Computed values

Within PBE+U, trigonal Nb1 O6 Ta2 (P-3m1) is found to have an electronic DOS in a window of about ±0.2 eV centered on the Fermi energy of 0.559 states/eV per atom.
Within DFT-PBEsol, orthorhombic Co1 Pt1 Si2 (Pmc21) (under biaxial strain of +1.5% in the (001) plane) is found to have an electronic DOS in a window of about ±0.2 eV centered on the Fermi energy of 0.193 states/eV per atom, an E(ε) − E(0) of 5.500 meV/atom and an average in-plane stress (σ_xx + σ_yy)/2 (tensile > 0) of 4.714 GPa.
Within PBE+D3(BJ), WReSe4 (P-6m2) is found to have an electronic DOS in a window of about ±0.2 eV centered on the Fermi energy of 0.560 states/eV per atom.
Within BLYP, rock-salt vanadium nitride (Fm-3m) is found to have an electronic DOS in a window of about ±0.2 eV centered on the Fermi energy of 0.948 states/eV per atom and a ⟨v_F⟩ of 3.916 10⁵ m/s.
MnFe2 (P-3m1) (-4.5% biaxial strain in the (0001) plane, other dimensions held) was studied in DFT (LDA), where its electronic DOS in a window of about ±0.2 eV centered on the Fermi energy equals 1.424 states/eV per atom, its ⟨v_F⟩ equals 3.353 10⁵ m/s, its E(ε) − E(0) equals 120.9 meV/atom and its average in-plane stress (σ_xx + σ_yy)/2 (tensile > 0) equals -49.42 GPa.
PtNiSi2 (Pmn21) (-2.4% biaxial strain in the (010) plane) was studied in DFT-PBE, where its electronic DOS in a window of about ±0.2 eV centered on the Fermi energy equals 0.284 states/eV per atom, its E(ε) − E(0) equals 13.09 meV/atom and its average in-plane stress (σ_xx + σ_yy)/2 (tensile > 0) equals -6.118 GPa.
Within DFT-r2SCAN, orthorhombic Au1 Cu1 Sn2 (Pnnm) (+2% strain along the [010] axis, no transverse cell relaxation) is found to have an electronic DOS in a window of about ±0.2 eV centered on the Fermi energy of 0.318 states/eV per atom.
ZrTi3N4 (Cmmm) was studied in r²SCAN+SOC, where its electronic DOS in a window of about ±0.2 eV centered on the Fermi energy equals 0.427 states/eV per atom.
Within DFT (LDA), monoclinic As1 Nb1 P1 Ta1 (Cm) (under biaxial strain of -1.5% in the (010) plane) is found to have an electronic DOS in a window of about ±0.2 eV centered on the Fermi energy of 0.157 states/eV per atom.
Within DFT-PBE, cubic Au1 Hg3 (Pm-3m) is found to have an electronic DOS in a window of about ±0.2 eV centered on the Fermi energy of 0.419 states/eV per atom.
cubic Al1 C2 Ga1 Mn6 (Fm-3m) (ferromagnetic) was studied in optB88-vdW, where its electronic DOS in a window of about ±0.2 eV centered on the Fermi energy equals 0.761 states/eV per atom, its spin polarization near the Fermi level equals -39.36 % and its highest spin moment of any atom equals 1.324 Bohr magnetons.
Within r²SCAN+rVV10, 1T-niobium diselenide is found to have an electronic DOS in a window of about ±0.2 eV centered on the Fermi energy of 0.595 states/eV per atom and a ⟨v_F⟩ of 4.573 10⁵ m/s.
Within rev-vdW-DF2, orthorhombic ordered Si0.5Ge0.125Sn0.375 (Cmm2) is found to have an electronic DOS in a window of about ±0.2 eV centered on the Fermi energy of 0.036 states/eV per atom.
Within DFT-r2SCAN, tetragonal Mn1 Ru1 Ti1 V1 (P4mm) is found to have an electronic DOS in a window of about ±0.2 eV centered on the Fermi energy of 0.254 states/eV per atom and a ⟨v_F⟩ of 4.592 10⁵ m/s.
Within PBE+D2, Ni (nickel) is found to have an electronic DOS in a window of about ±0.2 eV centered on the Fermi energy of 1.595 states/eV per atom, a ⟨v_F⟩ of 2.981 10⁵ m/s, a spin polarization near the Fermi level of -79.50 % and a highest spin moment of any atom of 0.703 Bohr magnetons. In the lab, it shows an ordered moment of 0.6 μB (fcc, for Ni, 0 K, neutron diffraction).
cubic Hg2O (mercury(I) oxide) (Pn-3m) was studied in DFT-r2SCAN (remark: doubtful), where its electronic DOS in a window of about ±0.2 eV centered on the Fermi energy equals 0.262 states/eV per atom.